Computed values

When a threefold-coordinated Si site (two Si neighbors, one O neighbor) with Cl added to its dangling bond near the HfSiO₄/Si(001) boundary (0.6 Å into the Si from interface 2, the lower (001) face of Si against HfSiO4) is calculated with r²SCAN (remark: one site in one model; the site was built around H, so may be tight; a lower structure may be missing; not checked against measurements), the defect passivation energy with chemical potentials set by Cl₂ molecules (Fermi energy at Si midgap, negative if exothermic) is -2.45 eV and the reaction energy ΔE of defect + HCl → passivated defect + 1/2 H₂ (Fermi level at Si midgap, negative when exothermic) is -1.48 eV.